Computed values

Within PET-OMAD-S (machine-learned potential), Nb2MoWSe10 in P-4m2 is found to have an average volume per atom of 28 Å³ per atom.